At the DFT (PBE) level, LiLaTi2O6 [#121] (under 3 GPa) shows a change in cell volume of -1.812 %.

At the PBE+D3(BJ) level, Bi5SbSe4Te5 [#156] shows an E_form of -0.28 eV/atom.

According to vdW-DF-C09, wurtzite AlN [P63mc] (at 3 GPa) has a calculated smallest valence-to-conduction band gap at the same k-point of 4.332 eV. In experiments on AlN (2H, P63mc) at ambient pressure, the band gap is 6.2 eV (direct).

At the GW (G0W0 from PBE) level, LiInBr4 [#65] shows a calculated smallest valence-to-conduction band gap at the same k-point of 3.136 eV.